Calculated properties

Calculations on PbO [Aem2] with r2SCAN+rVV10 yield an ionisation energy of a hydrogen-like donor of 5.0 meV, an a_B* of a hydrogen-like donor of 34.4 Å and a total (electronic + ionic) dielectric constant ε_0 for screening of a point charge of 45.1.